Calculated properties

tetragonal iron mononitride (I4̄m2, tetragonal), (001) biaxial strain, ε∥ = +2.4% by LDA -> electronic DOS in a window of about ±0.4 eV centered on the Fermi energy 0.677 states/eV per atom
rhombohedral ordered In₀.₅Ga₀.₅P (R3m, rhombohedral), Ge_{P} center (next to 1 Ga and 3 In), 25% Ge-doped by r2SCAN+D3(BJ) (remark: doubtful) -> total spin magnetic moment of the cell 0.306 μ_B, maximum spin magnetic moment on a single atom 0.124 μ_B
monoclinic Ga₂AlLuO₆ (Cm, monoclinic) by PBE (remark: doubtful: it includes the strain energy of another functional's geometry) -> mixing enthalpy with respect to Cm AlGa₃O₆ and Cm Lu₃AlO₆ 50.21 meV atom⁻¹
tetragonal TiLi₅NAs₂ (P4/mmm, tetragonal) by r2SCAN -> electronic DOS in a window of about ±0.4 eV centered on the Fermi energy 0.134 states/eV per atom